1. Cu2NpGe2 in I4/mmm: r²SCAN largest atom-resolved magnetic moment 3.76 μ_B, Js 0.00 T, abs(P(EF)) 0.0 %, energy by which FM order is favored over the best competing order -149 meV per magnetic atom; vs observed: ordered moment 1.2 μB (ThCr2Si2 type, for Np)
2. CoCaSi in P4/nmm: r²SCAN largest atom-resolved magnetic moment 0.88 μ_B, Js 0.00 T, abs(P(EF)) 0.0 %, energy by which FM order is favored over the best competing order -24 meV per magnetic atom